First-principles data

When La3InN2 (P63/mmc) is calculated with r2SCAN meta-GGA, the formation energy from the elements is -1.17 eV atom⁻¹.

We ran r2SCAN meta-GGA on a (11-20)-oriented BiMg<sub>2</sub>ScO<sub>6</sub> surface (R3) (on: anion) and found that its H adsorption energy at an anion site is -2.59 eV.

We ran r²SCAN+rVV10 on Cs<sub>2</sub>Ta<sub>2</sub>Te<sub>3</sub>S<sub>3</sub> (P222<sub>1</sub>) and found that its ρ is 5.82 g cm⁻³, its E<sub>compound</sub> − E<sub>competing</sub> phases is 67 meV atom⁻¹, its cohesive energy of the solid is 4.55 eV atom⁻¹ and its density of states at the Fermi level is 0.14 per eV per atom.

We ran r2SCAN meta-GGA on LiMgHf2B6 (R3m) and found that its modulus of rigidity (G) is 79 GPa and its E-modulus is 191 GPa.

We ran r2SCAN meta-GGA on TcFeAl2 (Fm-3m) and found that its net magnetization is 0.00 μB/atom.

When Ag2MgCdI6 (R3) is calculated with HSE06 hybrid DFT, the theoretical energy band gap is 3.15 eV.

We ran the RPA on two polymorphs (on r²SCAN's orbitals) on LiVF<sub>6</sub> (P2<sub>1</sub>) and found that its RPA total-energy difference with respect to the other phase (positive if this one is higher) is 26 meV atom⁻¹.

We ran r2SCAN meta-GGA on Ba<sub>3</sub>LaY<sub>8</sub>O<sub>16</sub> (Pmn2<sub>1</sub>) and found that its modulus of rigidity (G) is 65 GPa and its E-modulus is 166 GPa.

When a (120)-oriented Ca<sub>7</sub>CuZn<sub>8</sub>O<sub>16</sub> surface (Pmn2<sub>1</sub>) is calculated with DFT (PBEsol), the E<sub>surf</sub> is 1.20 J m⁻².

We ran r2SCAN meta-GGA on TlSbO<sub>2</sub> (C2/c) and found that its ρ is 6.99 g cm⁻³, its E<sub>compound</sub> − E<sub>competing</sub> phases is 9 meV atom⁻¹ and its cohesive energy of the solid is 3.77 eV atom⁻¹.

When LiTiTa<sub>3</sub>N<sub>5</sub> (Cmcm) is calculated with r2SCAN meta-GGA, the volume is 9.9 Å³ per atom.

When Gd<sub>16</sub>Si<sub>7</sub>O<sub>36</sub>(AsO<sub>4</sub>) (P1) is calculated with r2SCAN meta-GGA, the theoretical energy band gap is 1.39 eV.

When CsNi<sub>25</sub>Sn<sub>5</sub>Te<sub>10</sub> (P4/m) is calculated with r²SCAN+rVV10 (remark: the magnetic order is undecided), the site magnetic moment (max.) is 0.14 μ_B, the magnetization is 0.04 T, the Fermi-level spin polarization magnitude is 6 % and the energetic preference for ferromagnetism over the lowest-lying alternative ordering is 2 meV per magnetic atom.

When Ca<sub>2</sub>Y<sub>2</sub>HfSi<sub>3</sub>O<sub>13</sub> (P-1) is calculated with r²SCAN+rVV10, the volume is 12.1 Å³ per atom.

We ran r²SCAN+rVV10 on Cs<sub>4</sub>Li<sub>3</sub>MgSbTe<sub>3</sub> (C2/m) and found that its volume is 35.1 Å³ per atom.

When TlSc3S5 (P21/m) is calculated with r2SCAN meta-GGA, the net magnetization is 0.00 μB/atom.